When tetragonal AlGaAg2Te4 (I-4, no. 82) is calculated with r2SCAN+rVV10, the density is 5.65 g/cm³, the energy above competing phases is 1 meV/atom and the cohesive energy is 3.24 eV/atom.
When tetragonal FeSr2LiN2 (P42/mnm, no. 136) is calculated with r2SCAN meta-GGA, the largest atomic moment is 2.44 μB, the magnetisation is 0.00 T and the lead of parallel spins over the best other order is -3 meV per magnetic atom.
When orthorhombic ordered Sr0.5Ca0.5Zn (Pmmn, no. 59) is calculated with r2SCAN meta-GGA, the density is 3.72 g/cm³, the energy above competing phases is 26 meV/atom, the cohesive energy is 1.92 eV/atom and the states at Fermi level is 0.84 per eV per atom.
When tetragonal TlNa2SbTe4 (I-42m, no. 121) is calculated with r2SCAN+rVV10, the net moment is 0.0 μB per atom.
We ran r2SCAN meta-GGA on tetragonal HgCs2F2 (P4/nmm, no. 129) and found that its computed band gap is 1.2 eV.
We ran DFT (PBE) on rhombohedral GdO2H (R-3m, no. 166) and found that its density is 6.10 g/cm³, its energy above competing phases is 98 meV/atom and its cohesive energy is 5.53 eV/atom.
When TlV2Se2 (I4/mmm) is calculated with DFT (PBEsol), the density is 7.71 g/cm³ and the states at Fermi level is 0.29 per eV per atom.
We ran r2SCAN meta-GGA on orthorhombic SbSeI (Pnma, no. 62) and found that its energy of formation is -0.4 eV per atom. Experiment gives it a formation enthalpy of -22.3 kcal/mol (vapour pressure measurement).
We ran r2SCAN meta-GGA on Cs3MgF5 (P63/mcm) (no spin) and found that its volume is 21 Å³ per atom.
When tetragonal AgSrTeF (P4/nmm, no. 129) is calculated with r2SCAN meta-GGA, the net moment is 0.0 μB per atom.
We ran r2SCAN+rVV10 on Mn6P2Se3 (R3m) and found that its largest atomic moment is 4.23 μB, its magnetisation is 0.00 T and its size of the spin polarisation at Fermi level is 94 %.
We ran G0W0@r2SCAN on orthorhombic MgSiO3 (Pbcn, no. 60) and found that its computed excess of the least direct gap over the band gap by G0W0, before the exciton is 0.00 eV.
When trigonal Ti8O (P-3m1, no. 164) is calculated with DFT (PBE), the energy of formation is -0.6 eV per atom.
We ran an optimally tuned hybrid with spin-orbit coupling on cubic perovskite BaLiF3 and found that its computed band gap is 11.3 eV. Experiment gives it a band gap of 9.8 eV.
We ran HSE06 hybrid DFT on monoclinic NiPS (C2/c, no. 15) and found that its computed least direct gap is 2.35 eV.
When orthorhombic Ga3Rh (Cmcm, no. 63) is calculated with DFT (PBE), the shear modulus is 39 GPa and the Young's modulus is 104 GPa.